r2SCAN + T-matrix and Boltzmann transport gives Ru on B's site in zinc-blende BP in F-43m (charge +1, no free-carrier scattering, 1e20 defects/cm³) (remark: this method missed its lab check on dopants that give free carriers) a reduction of the lattice thermal conductivity at 300 K of 69 % and an added thermal resistivity at 300 K of 4.7 m K/kW.
PBEsol (partly with r2SCAN force constants) + T-matrix and Boltzmann transport predicts that the point defect B_Ga in gallium monoarsenide (GaAs) (neutral, 1e20 defects/cm³) (remark: the same calculation in r2SCAN missed its lab check) has a reduction of the lattice thermal conductivity at 300 K of 25 % and an added thermal resistivity at 300 K of 9.4 m K/kW.
HSE06 (partly with r2SCAN force constants) + T-matrix and Boltzmann transport gives the point defect Nb_In in IGZO (ZnInGaO4) in R3m, no. 160 (ordered model, charge +2, no free-carrier scattering, 1e20 defects/cm³, averaged over directions) (remark: the same calculation in r2SCAN missed its lab check on dopants that give free carriers; the defect's scattering is probably a little low; the change in the bonds probably reaches beyond the atoms calculated; the real, disordered material conducts heat much less well; probably a little high, from the phonon mesh) a reduction of the lattice thermal conductivity at 300 K of 20 % and an added thermal resistivity at 300 K of 10 m K/kW.
HSE06 (partly with r2SCAN force constants) + T-matrix and Boltzmann transport gives a vacancy on Al's site in zinc-blende AlAs in F-43m (charge -3, no free-carrier scattering, 1e20 defects/cm³) (remark: the same calculation in r2SCAN missed its lab check on dopants that give free carriers; the defect's scattering is probably a little low; the change in the bonds probably reaches beyond the atoms calculated; a lower structure may have been missed; this charge state may not be the stable one) a reduction of the lattice thermal conductivity at 300 K of 71 % and an added thermal resistivity at 300 K of 25 m K/kW.
PBEsol (partly with r2SCAN force constants) + T-matrix and Boltzmann transport predicts that the point defect La_Si in 4H-carborundum (4H polytype, quasi-cubic (k) Si site, charge -1, no free-carrier scattering, 1e20 defects/cm³, averaged over directions) (remark: the same calculation in r2SCAN missed its lab check on dopants that give free carriers; the defect's scattering is probably a little low; from a small supercell, whose images affect the defect strongly) has a reduction of the lattice thermal conductivity at 300 K of 72 % and an added thermal resistivity at 300 K of 5.9 m K/kW.
r2SCAN + T-matrix and Boltzmann transport gives the point defect Ga_Al in alpha-aluminum(III) oxide (neutral, 1e20 defects/cm³, averaged over directions) (remark: this method missed its lab check) a reduction of the lattice thermal conductivity at 300 K of 14 % and an added thermal resistivity at 300 K of 4.3 m K/kW.
HSE06 (partly with r2SCAN force constants) + T-matrix and Boltzmann transport gives the point defect Zr_Ge in germanium (Ge) (neutral, Zr relaxed off the site, 1e20 defects/cm³) (remark: the same calculation in r2SCAN missed its lab check; from a small supercell, whose images affect the defect strongly) a reduction of the lattice thermal conductivity at 300 K of 54 % and an added thermal resistivity at 300 K of 17 m K/kW.
HSE06 (partly with r2SCAN force constants) + T-matrix and Boltzmann transport predicts that the point defect Zr_Sn in cassiterite (tin(IV) oxide) (neutral, 1e20 defects/cm³, averaged over directions) (remark: the same calculation in r2SCAN missed its lab check) has a reduction of the lattice thermal conductivity at 300 K of 6.5 % and an added thermal resistivity at 300 K of 1.4 m K/kW.
PBEsol (partly with r2SCAN force constants) + T-matrix and Boltzmann transport gives the point defect B_Al in aluminium antimonide (AlSb) (neutral, 1e20 defects/cm³) (remark: the same calculation in r2SCAN missed its lab check) a reduction of the lattice thermal conductivity at 300 K of 32 % and an added thermal resistivity at 300 K of 12 m K/kW.
HSE06 (partly with r2SCAN force constants) + T-matrix and Boltzmann transport predicts that the point defect O_i in boron nitride (BN) in F-43m, no. 216 (neutral, 1e20 defects/cm³) (remark: the same calculation in r2SCAN missed its lab check; from a small supercell, whose images affect the defect strongly) has a reduction of the lattice thermal conductivity at 300 K of 49 % and an added thermal resistivity at 300 K of 1.1 m K/kW.
HSE06 (partly with r2SCAN force constants) + T-matrix and Boltzmann transport gives the point defect Ga_Si in β-trisilicon tetranitride (charge -1, no free-carrier scattering, 1e20 defects/cm³, averaged over directions) (remark: the same calculation in r2SCAN missed its lab check on dopants that give free carriers; the defect's scattering is probably a little low; this method makes the pure crystal's conductivity far too high; a defect's relative effect may be much too large) a reduction of the lattice thermal conductivity at 300 K of 54 %.
PBEsol (partly with r2SCAN force constants) + T-matrix and Boltzmann transport predicts that C on P's site in zinc-blende GaP in F-43m (charge -1, no free-carrier scattering, 1e20 defects/cm³) (remark: the same calculation in r2SCAN missed its lab check on dopants that give free carriers; the defect's scattering is probably a little low) has a reduction of the lattice thermal conductivity at 300 K of 27 % and an added thermal resistivity at 300 K of 3.8 m K/kW.
PBEsol (partly with r2SCAN force constants) + T-matrix and Boltzmann transport gives a vacancy on the O sublattice of monoclinic zirconium(IV) oxide (fourfold O site, charge +2, no free-carrier scattering, 1e20 defects/cm³, averaged over directions) (remark: the same calculation in r2SCAN missed its lab check on dopants that give free carriers; the defect's scattering is probably a little low; the host's anharmonic force constants fit less well than usual; a lower structure may have been missed; this charge state may not be the stable one) a reduction of the lattice thermal conductivity at 300 K of 17 % and an added thermal resistivity at 300 K of 19 m K/kW.
r2SCAN + T-matrix and Boltzmann transport predicts that Se on Ge's site in zinc-blende GeSi in F-43m (ordered model, charge +2, no free-carrier scattering, 1e20 defects/cm³) (remark: this method missed its lab check on dopants that give free carriers; the real, disordered material conducts heat much less well) has a reduction of the lattice thermal conductivity at 300 K of 25 % and an added thermal resistivity at 300 K of 2.7 m K/kW.
r2SCAN + T-matrix and Boltzmann transport gives a vacancy on the P sublattice of indium monophosphide (InP) (charge +3, no free-carrier scattering, 1e20 defects/cm³) (remark: this method missed its lab check on dopants that give free carriers; the defect's scattering is probably a little low; a lower structure may have been missed; this charge state may not be the stable one) a reduction of the lattice thermal conductivity at 300 K of 76 % and an added thermal resistivity at 300 K of 48 m K/kW.
r2SCAN + T-matrix and Boltzmann transport gives the point defect Al_i in diamond (carbon) (charge +2, 1 unpaired electron, no free-carrier scattering, 1e20 defects/cm³) (remark: this method missed its lab check on dopants that give free carriers; leaves out scattering by the defect's spin or reorientation) a reduction of the lattice thermal conductivity at 300 K of 76 % and an added thermal resistivity at 300 K of 1.4 m K/kW.
PBEsol (partly with r2SCAN force constants) + T-matrix and Boltzmann transport gives the point defect W_B in c-boron monoarsenide (charge -1, W relaxed off the site, like an interstitial beside a vacancy, no free-carrier scattering, 1e20 defects/cm³) (remark: the same calculation in r2SCAN missed its lab check on dopants that give free carriers; rough, as its electronic state depends on the k-points; sensitive to a small gap between the defect's levels) a reduction of the lattice thermal conductivity at 300 K of 95 % and an added thermal resistivity at 300 K of 15 m K/kW.
PBEsol (partly with r2SCAN force constants) + T-matrix and Boltzmann transport gives the point defect Al_i in magnesium monoxide (MgO) (charge +3, no free-carrier scattering, 1e20 defects/cm³) (remark: the same calculation in r2SCAN missed its lab check on dopants that give free carriers; the defect's scattering is probably a little low) a reduction of the lattice thermal conductivity at 300 K of 43 % and an added thermal resistivity at 300 K of 14 m K/kW.
PBEsol (partly with r2SCAN force constants) + T-matrix and Boltzmann transport gives the point defect Re_Al in aluminium nitride (AlN) (charge +2, 2 unpaired electrons, no free-carrier scattering, 1e20 defects/cm³, averaged over directions) (remark: the same calculation in r2SCAN missed its lab check on dopants that give free carriers; the defect's scattering is probably a little low; leaves out scattering by the defect's spin or reorientation) a reduction of the lattice thermal conductivity at 300 K of 71 % and an added thermal resistivity at 300 K of 7.8 m K/kW.
PBEsol (partly with r2SCAN force constants) + T-matrix and Boltzmann transport gives Ti on In's site in bixbyite In2O3 in Ia-3 (C2-symmetric In site, charge +1, no free-carrier scattering, 1e20 defects/cm³) (remark: the same calculation in r2SCAN missed its lab check on dopants that give free carriers; the defect's scattering is probably a little low) a reduction of the lattice thermal conductivity at 300 K of 6.2 % and an added thermal resistivity at 300 K of 5.1 m K/kW.
HSE06 (partly with r2SCAN force constants) + T-matrix and Boltzmann transport gives the point defect Sb_Ga in β-gallium sesquioxide in C2/m, no. 12 (octahedral Ga site, charge +2, no free-carrier scattering, 1e20 defects/cm³, averaged over directions) (remark: the same calculation in r2SCAN missed its lab check on dopants that give free carriers; the defect's scattering is probably a little low; probably a little high, from the phonon mesh) a reduction of the lattice thermal conductivity at 300 K of 8.2 % and an added thermal resistivity at 300 K of 5.5 m K/kW.
HSE06 (partly with r2SCAN force constants) + T-matrix and Boltzmann transport predicts that the point defect As_Ga in gallium mononitride (GaN) (neutral, 1e20 defects/cm³, averaged over directions) (remark: the same calculation in r2SCAN missed its lab check) has a reduction of the lattice thermal conductivity at 300 K of 51 % and an added thermal resistivity at 300 K of 4.3 m K/kW.
HSE06 (partly with r2SCAN force constants) + T-matrix and Boltzmann transport predicts that the point defect F_O in α-beryllium monoxide (charge +1, no free-carrier scattering, 1e20 defects/cm³, averaged over directions) (remark: the same calculation in r2SCAN missed its lab check on dopants that give free carriers; the defect's scattering is probably a little low) has a reduction of the lattice thermal conductivity at 300 K of 34 % and an added thermal resistivity at 300 K of 1.3 m K/kW.
HSE06 (partly with r2SCAN force constants) + T-matrix and Boltzmann transport predicts that the point defect F_i in indium monoarsenide (InAs) (charge -1, no free-carrier scattering, 1e20 defects/cm³) (remark: the same calculation in r2SCAN missed its lab check on dopants that give free carriers; the defect's scattering is probably a little low) has a reduction of the lattice thermal conductivity at 300 K of 34 % and an added thermal resistivity at 300 K of 19 m K/kW.